(2×1)-reconstructed Si(100) surface with one H per dimer atom, of which 3.4 per nm² are then replaced with Cl, recoil ejection of Cl from the surface, kick along the outward normal to the Cl atom, which has 1 Cl-Si bond to the surface and is outermost, 1.18 nm² cell at 0 K, one trajectory after a recoil of 5.028 eV
functional: r²SCAN molecular dynamics
atomic-sphere magnetic moment of the Cl at t = 10.18 fs: 0.00 μ_B
atomic-sphere magnetic moment of the Cl at t = 22.56 fs: 0.00 μ_B
atomic-sphere magnetic moment of the Cl at t = 37.96 fs: 0.00 μ_B
atomic-sphere magnetic moment of the Cl at t = 55.56 fs: 0.36 μ_B
atomic-sphere magnetic moment of the Cl at t = 79.76 fs: 0.47 μ_B